Computed values

paracostibite (cobalt antimony sulfide) by r2SCAN → electron Frohlich coupling 0.142, electron polaron binding 4.4 meV, electron polaron mass 0.60 m_e, hole Frohlich coupling 0.133, hole polaron binding 4.1 meV, hole polaron mass 0.49 m_e
monoclinic Na2GeS3 (P21/c, no. 14), positive charge carriers (holes) by r2SCAN with spin–orbit coupling → Seebeck coefficient at 300 K (doping 1e+18 per cm³) 521 μV/K, Seebeck coefficient at 300 K (doping 1e+19 per cm³) 325 μV/K, Seebeck coefficient at 300 K (doping 1e+20 per cm³) 146 μV/K, Seebeck coefficient at 300 K (doping 1e+21 per cm³) 54 μV/K
rhombohedral CaCoF6 (R-3, no. 148), for T = 300 K by r2SCAN+U → lattice thermal conductivity (a) 1.5 W/(m K), lattice thermal conductivity (b) 1.5 W/(m K), lattice thermal conductivity (c) 2.2 W/(m K)
orthorhombic In5As3Se3 (Pmm2, no. 25), n-type conduction by HSE06 with spin–orbit coupling → Seebeck coefficient at 900 K (doping 1e+18 per cm³) -338 μV/K, Seebeck coefficient at 900 K (doping 1e+19 per cm³) -164 μV/K
rhombohedral SrBi2SnO6 (R3, no. 146) by r2SCAN → powder d 7.08 pm/V, largest d with pump and harmonic polarised alike 9.77 pm/V, Miller ratio 0.104 pm/V
tetragonal Zn2CoO4 (P4122, no. 91) by r2SCAN+U → rms displacement at 298 K (Zn, c) 0.077 Å, rms displacement at 298 K (Zn, perpendicular to c) 0.075 Å, rms displacement at 298 K (Co, c) 0.054 Å, rms displacement at 298 K (Co, perpendicular to c) 0.056 Å, rms displacement at 298 K (O, c) 0.073 Å, rms displacement at 298 K (O, perpendicular to c) 0.071 Å
triclinic AsP2O7 (P1, no. 1) by r2SCAN → powder d 3.59 pm/V, largest d with pump and harmonic polarised alike 7.65 pm/V, Miller ratio 0.454 pm/V
CaTi2O4-type iron(II,III) oxide by r2SCAN+U and HSE06 → static dielectric constant 43.4; vs lab value: Fe3O4 (magnetite, Fd-3m): static permittivity 20 (298 K, at 0.1-10 MHz)